{"formula": "CaPbFeGaO5", "sg": "P212121", "xc": "r²SCAN+U", "mean atomic volume [Å^3/atom]": 13}